Computed values

HSE06 gives Sr2GdO4 (010) in Pbam, #55 (5.0-Å-thick slab) a net magnetization of 0.9 μB/atom.

r2SCAN gives MnFeS3 (100) in P21/m, #11 (11.1-Å-thick slab) (remark: doubtful: the cell isn't fully relaxed) a net magnetization of 1.3 μB/atom.

HSE06 predicts that Hf2TiGa2 in P4/mbm has a net magnetization of 0.5 μB/atom.

PBEsol gives Co5Ga in C2/m, #12 a net magnetization of 1.1 μB/atom.

HSE06 predicts that HNiOCl (11-20) in P63mc, #186 (5.0-Å-thick slab) has a net magnetization of 0.5 μB/atom.

SOGGA gives Y2NiF8 (110) in C2/m, #12 (11.0-Å-thick slab) a net magnetization of 0.2 μB/atom.

BEEF-vdW predicts that Sc3CoZn2 (110) in P4/mmm, #123 (6.8-Å-thick slab) has a net magnetization of 0.0 μB/atom.

PBEsol predicts that TiCo4Cu in F-43m, #216 has a net magnetization of 0.6 μB/atom.

PBEsol gives VPd (110) in Pnma, #62 (9.8-Å-thick slab) (remark: doubtful) a net magnetization of 0.1 μB/atom.

r2SCAN predicts that PrTiGe in P4/nmm, #129 (remark: doubtful: the cell isn't fully relaxed) has a net magnetization of 1.6 μB/atom.

HSE06 predicts that Co5Cu (11-20) in P-6m2, #187 (4.9-Å-thick slab) (remark: doubtful: the run may have ended in a false, metastable or unconverged electronic or spin state) has a net magnetization of 1.7 μB/atom.

PBEsol gives CoAgCu2 in R3m a net magnetization of 0.4 μB/atom.

HSE06 predicts that PbMn2O6 (11-20) in P-31m, #162 (4.9-Å-thick slab) (remark: not the ground state) has a net magnetization of 0.4 μB/atom.

r2SCAN predicts that the (11-20) surface of V6WO12 in R-3 (8.9 Å film) has a net magnetization of 0.6 μB/atom.

PBEsol predicts that CeOBiS2 in P4/nmm has a net magnetization of 0.1 μB/atom.

r2SCAN gives the (100) surface of Mn2CoAl2B2 in Cmmm (4.3 Å film) a net magnetization of 1.0 μB/atom.